First-principles data

r²SCAN+rVV10 run on amorphous Si3N4 with 4.3 NH2 and 4.3 NH per nm², reaction NH2* + HexSH → C6H13S* + NH3 (HexSH = hexanethiol), 1.16 nm² cell (remark: one patch of a glass that a learned potential made; the slab has a lower form) finished: dTS(H–N) of the bond formed in the reaction = 1.02 Å, dTS(Si–S) of the bond formed in the reaction = 2.83 Å, S–H separation at the saddle point for the bond that breaks = 2.35 Å, Si–N separation at the saddle point for the bond that breaks = 1.86 Å, minimum possible magnitude of the transition state's imaginary frequency = 125 cm^-1, zero-point correction to the activation energy measured from the separated reactants = 0.11 eV